{"formula": "Ca2Cu(Te2O4F2)(TeO3)2", "sg": "#2", "xc": "DFT-HSE06", "calculated energy gap [eV]": 4.0}
{"formula": "AgCoSe2", "sg": "#12", "xc": "DFT-HSE06", "calculated minimum vertical gap between the valence and conduction bands [eV]": 1.09, "calculated Eg (with SOC) [eV]": 0.32, "calculated SOC-corrected minimum direct gap [eV]": 1.09}
{"formula": "LaY4Mg", "sg": "#123", "xc": "DFT-r2SCAN", "NN Y–Mg separation [Å]": 3.32, "shortest Y–Y distance [Å]": 3.57, "NN La–Y separation [Å]": 3.64}
{"formula": "Hf3Rh4As4", "sg": "#6", "xc": "DFT-r2SCAN", "plasma frequency ωp [eV]": 2.06, "RMS Fermi velocity [×10⁵ m/s]": 2.00, "product of resistivity and mean free path [×10⁻¹⁶ Ω m²]": 26.1, "smallest intraband plasma frequency [eV]": 1.61, "largest principal value of ωp [eV]": 2.62, "resistivity scaling figure of merit ρλ for the best axis [×10⁻¹⁶ Ω m²]": 18.2}